{"formula": "Hf₈C₃N₄", "sg": "C2/m", "xc": "r2SCAN", "calculated density [g/cm³]": 13.20, "ΔE vs. competing phases [meV per atom]": 25, "E_coh per atom [eV/atom]": 7.70, "electronic density of states at the Fermi level N(E_F) [per eV per atom]": 0.18}